Calculated properties

We ran rev-vdW-DF2 on Br substituting for one Si atom at a depth of 0.5 Å in Si/Ti-terminated C54-TiSi₂(131) (bromine atom shifts off its nominal site on relaxing, crystal axes a < b < c) (remark: this method missed its lab check on pure metals; metastable, as the impurity lies lower away from the site) and found that its substitution energy (Br taken from gaseous HBr minus ½ H2, Si returned to solid Si) is 0.05 eV and its segregation energy (from the like site 4.6 Å deep, negative if this site is favored) is -1.58 eV.
We ran GGA-PBEsol on a 2-atom Mg cluster on bare GaAs(110) (unreacted with the surface) (remark: the same calculation in r2SCAN+rVV10 missed its lab check) and found that its energy of the heaped or upright form less the flat-lying form is 0.80 eV.
When the B_C–Hᵢ complex in 3C-SiC (3C polytype, charge 0, C2v symmetry, atom: the defect's H, with 1 B and 2 Si as neighbours) is calculated with r²SCAN, the on-site force constant (stiffest axis, with all other atoms held) is 22.9 eV/Å², the on-site force constant (middle axis, with all other atoms held) is 8.59 eV/Å², the on-site force constant (softest axis, with all other atoms held) is 0.39 eV/Å² and the harmonic zero-point energy with H less that with D is 76 meV.
We ran r²SCAN+rVV10//rev-vdW-DF2 on MoCl₄* dissociation to MoCl₃* + Cl* on H/Mo(110) with 5.3 H atoms/nm² (in-plane cell area 1.12 nm²) (remark: the same calculation in rev-vdW-DF2 missed its lab check on clean surfaces' barriers; the barrier may be too low, as DFT didn't follow the whole path; any barrier to entering the layer is left out) and found that its energy of the transition state relative to the gas-phase reactant is -5.57 eV.